Task: estimate the r²SCAN+rVV10 result for a regular Sn-Al bond with added 2 F near the interface of amorphous Al2O3 on SnO(001) (z = 0.7 Å into SnO, with z = 0 at interface 1) (remark: one site in one model; not checked against measurements).
Answer: passivation reaction energy Er (products minus reactants) using F2 molecules as the reference, with the Fermi level halfway between the SnO band edges -7.49 eV and passivation reaction energy (negative if exothermic) from 2 HF, releasing H2 (Fermi level at mid-gap of SnO) -1.86 eV

Q: What does HSE06 give for a V_O–F pair near the amorphous Al2O3/β-Ga2O3(-201) heterointerface (at a depth of 3.3 Å inside the β-Ga2O3, measured from interface 1) (remark: one site in one model; not checked against measurements)?
A: The passivation reaction energy (negative if exothermic) exchanging atoms with F2 molecules (Fermi level at mid-gap of β-Ga2O3) is -4.33 eV and the passivation reaction energy (negative if exothermic) from HF, releasing 1/2 H2 (Fermi level at mid-gap of β-Ga2O3) is -1.43 eV.

Task: estimate the HSE06 result for an interfacial N dangling bond backed by two Si and one Al, with F added, in Si3N4 on the polar faces of Al0.25Ga0.75N (amorphous Si3N4 on Al0.25Ga0.75N(0001) (metal polarity), interface 1, 1.1 Å into the Si3N4) (remark: one site in one model; the site was built around H, so may be tight; a lower structure may be missing; the passivant doesn't stay bonded at the defect; the defect moves or rebonds away from this site; not checked against measurements).
Answer: passivation reaction energy Er (products minus reactants) using F2 molecules as the reference, with the Fermi level halfway between the Al0.25Ga0.75N band edges -1.12 eV and passivation reaction energy (negative if exothermic) from HF, releasing 1/2 H2, Fermi level at mid-gap of Al0.25Ga0.75N 1.79 eV